Calculated properties

Ga8As7Sb in I-42m
functional: r2SCAN
cell volume per atom: 23.5 Å³/atom

Zn4Cd2MgTe7 in R3m, under 1 GPa
functional: PET-OMat-S+D3(BJ) (machine-learned potential)
cell volume per atom: 30.0 Å³/atom

ordered Cd0.75Hg0.25S in Amm2
functional: HSE06
density: 5.383 g/cc
⟨dNN⟩: 2.553 Å
a-axis lattice constant: 4.176 Å
lattice parameter b: 8.343 Å
lattice parameter c: 11.79 Å
average S-site bond length (4 nearest neighbors): 2.555 Å

ZnTiH6 in R-3m
functional: PBEsol
electronic DOS in a window of about ±0.2 eV centered on the Fermi energy: 0.328 states/eV per atom

hcp metallic rhodium in P6_3/mmc
functional: PBEsol
electronic DOS in a window of about ±0.2 eV centered on the Fermi energy: 1.643 states/eV per atom
average Fermi velocity: 3.871 10⁵ m/s
structural energy difference ΔE relative to the fcc phase: 40.42 meV per atom

K3AsP2 in C2/c
functional: SCAN
theoretical Eg (direct): 0.736 eV

V2CrMo in P4/mmm, on the lattice of V2CrMn
functional: PBEsol
incompressibility: 361 GPa

Mn2AlGa in P4/mmm
functional: HISS
remark: doubtful
cell volume per atom: 16.2 Å³/atom